YbFe$_2$Al$_{10}$ (Cmcm) by r2SCAN -> slope of ln(magnetic moment) vs. ln(volume) 7.84, bulk modulus −V(∂P/∂V) 97.8 GPa
C20H30N8O8 (P-1) by HSE06 -> theoretical lowest direct bandgap 3.20 eV, theoretical E$_g$ (with SOC) 3.12 eV
CsBaPO4 (P21/m) by r2SCAN -> average volume per atom 20.4 Å3/atom
C$_{12}$H$_9$Cl$_2$N$_3$O$_4$ (P$\bar{1}$) by r2SCAN+rVV10 -> hole mass along the a-axis 1.9 m₀
ordered Ba$_{0.5}$Sr$_{0.25}$Ca$_{0.25}$S (P2/m) by r2SCAN+rVV10 shifted to the HSE06 gap -> photon energy at which the direct absorption coefficient reaches 1 μm⁻¹ 3.44 eV, theoretical E$_{onset}$ − E$_g$ 0.36 eV, photon energy at which the direct absorption coefficient reaches 10 μm⁻¹ 3.68 eV, direct absorption coefficient at 589 nm 0.00 per μm, limiting efficiency of a 0.5-micrometre-thick solar cell based on the direct absorption spectrum 1.5 %
BaGaF$_5$ (P2$_1$) by r2SCAN -> Pugh's ratio B/G 2.33, longitudinal elastic wave velocity (v$_l$) 4.00 km s⁻¹, shear sound velocity 2.09 km s⁻¹, average sound velocity 2.33 km s⁻¹, Debye temperature 288 K, minimum lattice thermal conductivity 0.78 W/(m K)
Y$_3$Cu$_8$Zn$_3$ (Immm) by r2SCAN -> reflectivity at 450 nm 57 %, reflectivity at 550 nm 64 %, reflectivity at 633 nm 69 %, reflectivity at 650 nm 71 %
ZrW$_4$O$_{12}$ (I4/mmm) by r2SCAN+U -> basal-plane hole effective mass 2.5 m₀, m*$_h$,∥c 14 m₀
Na2PbVCl8 (P2/m) by r2SCAN+U+rVV10 shifted to the HSE06 gap -> real part of the refractive index for E ∥ b at 589 nm 1.19, 589 nm refractive index along an indicatrix axis inclined at 33° to a 1.63, refractive index (589 nm, 31° from c) 2.00
Zn2Pt2O7 (Fd-3m) by r2SCAN -> reflectivity at 450 nm 18 %, reflectivity at 550 nm 13 %, reflectivity at 633 nm 14 %, reflectivity at 650 nm 14 %
Y$_5$Zn$_2$Te$_2$ (Cmcm) by r2SCAN -> Curie point T$_c$ 108 K, T$_{MFA}$ 206 K, θ$_{CW}$ 173 K, magnon energy bandwidth 328 meV
Sr$_2$HgAsP (Cmc2$_1$) by r2SCAN+rVV10 -> energy spacing of the two uppermost valence bands 0.12 eV